Simulation summary

SevenNet-l3i5 (machine-learned potential) gives Mg2SnGeSe6 [R3] a stiffness matrix element C44 of 11.06 GPa, a ν_H of 0.374, a polycrystalline longitudinal elastic wave velocity v_l of 3.865 km/s, a polycrystalline transverse sound velocity of 1.734 km/s and a Debye temperature from elastic wave velocities of 200.8 K. PET-OMat-S (machine-learned potential) predicts that tetragonal LaRu2Sb2 [I4/mmm] has a stiffness matrix element C44 of 38.70 GPa, a ν_H of 0.310, a polycrystalline longitudinal elastic wave velocity v_l of 4.260 km/s, a polycrystalline transverse sound velocity of 2.237 km/s and a Debye temperature from elastic wave velocities of 264.7 K. MACE-MPA-0 (machine-learned potential) predicts that RuNi2Zn3 [P4/mmm] has a stiffness matrix element C44 of 102.4 GPa and a ν_H of 0.362. GFN1-xTB (tight binding) predicts that tetragonal ScGa4N5 [I4/m] has a stiffness matrix element C44 of 74.04 GPa, a ν_H of 0.193, a polycrystalline longitudinal elastic wave velocity v_l of 5.747 km/s, a polycrystalline transverse sound velocity of 3.545 km/s and a Debye temperature from elastic wave velocities of 537.9 K. SevenNet-0 (machine-learned potential) predicts that rhombohedral Ti2GeO [R-3m] (remark: doubtful: the cell is unstable against strain in DFT) has a stiffness matrix element C44 of 58.40 GPa, a ν_H of 0.367, a polycrystalline longitudinal elastic wave velocity v_l of 6.202 km/s, a polycrystalline transverse sound velocity of 2.840 km/s and a Debye temperature from elastic wave velocities of 403.6 K. SevenNet-0 (machine-learned potential) gives RbInO2 [R-3m] a stiffness matrix element C44 of 28.73 GPa, a ν_H of 0.296, a polycrystalline longitudinal elastic wave velocity v_l of 4.740 km/s, a polycrystalline transverse sound velocity of 2.552 km/s and a Debye temperature from elastic wave velocities of 335.1 K. PET-OMat-S (machine-learned potential) gives tetragonal Zr2MoIn [P4/mmm] a stiffness matrix element C44 of 47.79 GPa, a ν_H of 0.307, a polycrystalline longitudinal elastic wave velocity v_l of 4.690 km/s, a polycrystalline transverse sound velocity of 2.477 km/s and a Debye temperature from elastic wave velocities of 300.2 K. GGA-PBEsol gives rhombohedral In5Al2As5Bi2 [R3m] a stiffness matrix element C44 of 19.38 GPa, a ν_H of 0.310, a polycrystalline longitudinal elastic wave velocity v_l of 3.736 km/s, a polycrystalline transverse sound velocity of 1.961 km/s and a Debye temperature from elastic wave velocities of 212.2 K. Stillinger-Weber (force field) gives rhombohedral CdZn4Se2Te3 [R3m] a stiffness matrix element C44 of 25.18 GPa, a ν_H of 0.310, a polycrystalline longitudinal elastic wave velocity v_l of 4.167 km/s, a polycrystalline transverse sound velocity of 2.188 km/s and a Debye temperature from elastic wave velocities of 242.7 K. PET-OMAD-S (machine-learned potential) predicts that rhombohedral MgVN2 [R-3m] has a stiffness matrix element C44 of 142.0 GPa, a ν_H of 0.219, a polycrystalline longitudinal elastic wave velocity v_l of 9.741 km/s, a polycrystalline transverse sound velocity of 5.840 km/s and a Debye temperature from elastic wave velocities of 924.3 K. GGA-PBEsol predicts that cubic MgPtSi [F-43m] has a stiffness matrix element C44 of 30.26 GPa, a ν_H of 0.382, a polycrystalline longitudinal elastic wave velocity v_l of 4.538 km/s, a polycrystalline transverse sound velocity of 1.980 km/s and a Debye temperature from elastic wave velocities of 257.6 K. HSE gives rhombohedral SrYB2O6 [R-3] a stiffness matrix element C44 of 34.62 GPa, a ν_H of 0.328, a polycrystalline longitudinal elastic wave velocity v_l of 6.053 km/s, a polycrystalline transverse sound velocity of 3.062 km/s and a Debye temperature from elastic wave velocities of 430.7 K. SevenNet-l3i5 (machine-learned potential) predicts that tetragonal La6Zn4AlSi [I4/mmm] has a stiffness matrix element C44 of 31.03 GPa, a ν_H of 0.348, a polycrystalline longitudinal elastic wave velocity v_l of 3.481 km/s, a polycrystalline transverse sound velocity of 1.681 km/s and a Debye temperature from elastic wave velocities of 188.7 K. GGA-PBEsol predicts that tetragonal silicon diselenide [I-42d] has a stiffness matrix element C44 of 26.68 GPa, a max. Γ phonon freq. (computed cell) of 442.9 cm-1, a ν_H of 0.226, a polycrystalline longitudinal elastic wave velocity v_l of 3.270 km/s, a polycrystalline transverse sound velocity of 1.946 km/s and a Debye temperature from elastic wave velocities of 218.1 K. PET-OMat-S (machine-learned potential) gives tetragonal TaNbMn2 [P4/mmm] a stiffness matrix element C44 of 75.22 GPa, a ν_H of 0.306, a polycrystalline longitudinal elastic wave velocity v_l of 5.627 km/s, a polycrystalline transverse sound velocity of 2.974 km/s and a Debye temperature from elastic wave velocities of 406.7 K. PET-OMAD-S (machine-learned potential) predicts that CaMgPd2Si2 [P-3m1] has a stiffness matrix element C44 of 34.85 GPa, a ν_H of 0.271, a polycrystalline longitudinal elastic wave velocity v_l of 5.347 km/s, a polycrystalline transverse sound velocity of 2.995 km/s and a Debye temperature from elastic wave velocities of 380.3 K. SevenNet-0 (machine-learned potential) predicts that rhombohedral Ga2ZnGeO6 [R3] has a stiffness matrix element C44 of 45.09 GPa, a ν_H of 0.346, a polycrystalline longitudinal elastic wave velocity v_l of 6.646 km/s, a polycrystalline transverse sound velocity of 3.227 km/s and a Debye temperature from elastic wave velocities of 498.1 K. GGA-PBEsol gives trigonal Cs6OTe2 [P-3m1] a stiffness matrix element C44 of 5.66 GPa, a ν_H of 0.276, a polycrystalline longitudinal elastic wave velocity v_l of 2.247 km/s, a polycrystalline transverse sound velocity of 1.250 km/s and a Debye temperature from elastic wave velocities of 120.5 K. GFN1-xTB (tight binding) gives rhombohedral InAl4P5 [R3m] a stiffness matrix element C44 of 29.19 GPa, a ν_H of 0.292, an empirical Vickers hardness estimate of 5.036 GPa, a polycrystalline longitudinal elastic wave velocity v_l of 6.383 km/s, a polycrystalline transverse sound velocity of 3.458 km/s and a Debye temperature from elastic wave velocities of 407.0 K. PET-OMat-S (machine-learned potential) predicts that tetragonal LaZr5Al4 [P4/mmm] has a stiffness matrix element C44 of 50.02 GPa, a ν_H of 0.297, a polycrystalline longitudinal elastic wave velocity v_l of 4.878 km/s, a polycrystalline transverse sound velocity of 2.622 km/s and a Debye temperature from elastic wave velocities of 315.4 K. MACE-MPA-0 (machine-learned potential) predicts that trigonal BaSrAl4O8 [P-31m] has a stiffness matrix element C44 of 40.93 GPa, a ν_H of 0.283, a polycrystalline longitudinal elastic wave velocity v_l of 6.358 km/s, a polycrystalline transverse sound velocity of 3.499 km/s and a Debye temperature from elastic wave velocities of 481.1 K. PET-MAD-S 1.6 (machine-learned potential) predicts that rhombohedral In6Si5 [R-3c] has a stiffness matrix element C44 of 27.23 GPa, a ν_H of 0.296, a polycrystalline longitudinal elastic wave velocity v_l of 4.289 km/s, a polycrystalline transverse sound velocity of 2.308 km/s and a Debye temperature from elastic wave velocities of 265.9 K. PET-OMAD-S+D3(BJ) (machine-learned potential) predicts that AuCuIn2Te4 [I-42m] has a stiffness matrix element C44 of 18.82 GPa, a ν_H of 0.386, a polycrystalline longitudinal elastic wave velocity v_l of 3.262 km/s, a polycrystalline transverse sound velocity of 1.405 km/s and a Debye temperature from elastic wave velocities of 151.9 K. PET-OMat-S (machine-learned potential) predicts that tetragonal CaYRh2 [P4/mmm] has a stiffness matrix element C44 of 29.50 GPa, a ν_H of 0.303, a polycrystalline longitudinal elastic wave velocity v_l of 4.299 km/s, a polycrystalline transverse sound velocity of 2.285 km/s and a Debye temperature from elastic wave velocities of 278.8 K.